Calculated properties

| Formula | Space group | System | Functional | Remark | Result |
|---|---|---|---|---|---|
| tetragonal ordered InAs0.875Sb0.125 | P-4m2 | V_{As}⁰ (site 1 of 3), 32-atom cell | r²SCAN | - | mean radial shift ⟨Δr⟩ of the defect's first neighbours (negative if inward) -0.273 Å; maximum change in position of a host atom 0.283 Å |
| trigonal Co3FeNi8 | P-31m | - | DFT-LDA | - | net spin moment 1.03 μ_B/atom |
| monoclinic ordered In0.5Al0.5S | C2 | (100)-oriented surface, 5.0 Å film | r²SCAN | - | surface energy γ 0.14 J/m² |
| EuCdPb | P63mc | (11-20) surface, 10.0 Å film | HSE | doubtful: it includes the strain energy of another functional's geometry | surface energy γ 0.72 J/m² |